First-principles data

Task: estimate the r2SCAN result for tetragonal Li3Zn2Be8B3O16 (P-4, No. 81).
Answer: strain ε of the best symmetry-retaining coincidence lattice with Ge(001) 0.4 %, smallest commensurate supercell area on Ge(001) with at most 2% strain 16 Å², ε_misfit for the best simple lattice match to Ge(001) without symmetry breaking 0.4 % and misfit strain for the best simple lattice match to Ge(001) 0.4 %

Q: What does r2SCAN give for Hf6ZrSnO16 (P-42m)?
A: The strain ε of the best symmetry-retaining coincidence lattice with Ge(001) is 0.5 %, the smallest commensurate supercell area on Ge(001) with at most 2% strain is 32 Å², the ε_misfit for the best simple lattice match to Ge(001) without symmetry breaking is 0.5 % and the misfit strain for the best simple lattice match to Ge(001) is 0.5 %.